1. tetragonal W5Mo4 (space group I4/mmm), at 2.5 GPa: r2SCAN cell length a 9.455 angstrom, length of lattice vector c 3.153 angstrom, ρ 15.35 g/cm^3, average distance from each atom to its closest neighbor 2.728 angstrom, shortest Mo–neighbor distance in the first coordination shell 2.728 angstrom, longest Mo bond length in the first coordination shell 2.731 angstrom
2. monoclinic Nb4VCrC2N4 (space group Cm), (100)-plane biaxial strain: +3%: r2SCAN cell length a 5.757 angstrom, unit cell dimension b 5.755 angstrom, length of lattice vector c 7.896 angstrom, ρ 7.192 g/cm^3, average distance from each atom to its closest neighbor 2.191 angstrom, shortest Cr–neighbor distance in the first coordination shell 2.141 angstrom
3. LaSc2Ga3 (space group P4/mmm): r2SCAN cell length a 3.468 angstrom, length of lattice vector c 10.53 angstrom, ρ 5.740 g/cm^3, average distance from each atom to its closest neighbor 2.958 angstrom, shortest Ga–neighbor distance in the first coordination shell 2.893 angstrom, longest Ga bond length in the first coordination shell 3.468 angstrom
4. orthorhombic K2Li2ZrTe4 (space group C222): r2SCAN cell length a 6.579 angstrom, unit cell dimension b 14.55 angstrom, length of lattice vector c 6.566 angstrom, ρ 3.666 g/cm^3, average distance from each atom to its closest neighbor 2.993 angstrom
5. tetragonal Ta3NbCr8 (space group P-4m2): r2SCAN cell length a 4.875 angstrom, length of lattice vector c 6.908 angstrom, ρ 10.64 g/cm^3, average distance from each atom to its closest neighbor 2.574 angstrom
6. monoclinic Cs2BaCd2Se4 (space group C2/m), +1.2% [100] uniaxial strain: r2SCAN cell length a 17.65 angstrom, unit cell dimension b 4.527 angstrom, length of lattice vector c 8.704 angstrom, ρ 4.824 g/cm^3, average distance from each atom to its closest neighbor 2.948 angstrom, shortest Ba–neighbor distance in the first coordination shell 3.245 angstrom
7. rhombohedral Hg4CdSeTe4 (space group R3m): r2SCAN cell length a 4.598 angstrom, length of lattice vector c 56.12 angstrom, ρ 7.293 g/cm^3, average distance from each atom to its closest neighbor 2.792 angstrom, shortest Te–neighbor distance in the first coordination shell 2.826 angstrom, longest Te bond length in the first coordination shell 2.852 angstrom
8. CaAl2Te4 (space group P4/nbm): r2SCAN cell length a 8.160 angstrom, length of lattice vector c 6.733 angstrom, ρ 4.478 g/cm^3, average distance from each atom to its closest neighbor 2.741 angstrom, shortest Al–neighbor distance in the first coordination shell 2.621 angstrom, longest Al bond length in the first coordination shell 2.649 angstrom